Within DFT-PBE, hcp Co in P63/mmc is found to have a net spin moment of 1.6 μB/atom. Experimentally, Co (P63/mmc) has a saturation moment per atom of 1.72 μB (extrapolated to 0 K).
Within DFT-PBEsol, Au4V in I4/m, #87 (+1.2% (110) biaxial strain) is found to have a net spin moment of 0.4 μB/atom. Measurements on unstrained Au4V (Ni4Mo type, I4/m) find a saturation moment per atom of 0.184 μB.